CsNC(010) surface (Amm2, orthorhombic), d_slab = 11.5 Å by r²SCAN+D4 → ionization energy 6.01 eV
Mg2SnSiN4 (I-4), (100) surface, 4.7 Å film by PBE+D3 → calculated smallest direct gap 0.927 eV